Simulation summary

crystal, symmetry, theory, C44 [GPa], C55 [GPa], C66 [GPa], C15 [GPa], C25 [GPa], C35 [GPa]
NaMnAs2O7, "C2, No. 5", r²SCAN+U, 16.9, 77.9, 21.6, -22.0, 20.7, 5.4